First-principles data

SOGGA11 gives MnP-type nickel germanide (under +3.6% shear between [100] and [001]) a DOS near EF (about ±0.2 eV) of 0.328 states/eV per atom.

vdW-DF-C09 predicts that Pb7 Se3 Te4 (R-3m) (R-3m ordered phase, 14% dissimilar pairs) (remark: doubtful: it includes the strain energy of another functional's geometry) has an energy relative to the R3m ordering of 0.361 meV/atom.

DFT-LDA predicts that Heusler FeCo2Ge (Fm-3m) (-2% biaxial strain in the (110) plane) has a Fermi-surface average of vF of 1.891 10⁵ m/s, a spin polarisation of the electronic states near the Fermi level of -69.39 % and a highest spin moment of any atom of 2.608 μB.

PBEsol+DMFT gives Mn3 N2 Y3 Zn2 (R-3m) a highest long-lived on-site d-electron moment in the paramagnetic (PM) phase of 3.576 μB and a largest unscreened (instantaneous) d-shell local moment of 3.729 μB.